Calculated properties

orthorhombic Pt3Ge2 (Cmcm, orthorhombic), substitutional Sn impurity at the Ge site (Sn_Ge) (7-fold site), on 1 of 12 sublattice sites; r2SCAN meta-GGA; DOS within ~0.4 eV of EF: 0.373 states/eV per atom
Ti7GaN2 (Fm-3m), O substituting for N, 1 in 8; HSE06 hybrid DFT (remark: doubtful: the average over energy may be far from the value at the Fermi level itself, and can even change the other way); DOS within ~0.4 eV of EF: 0.654 states/eV per atom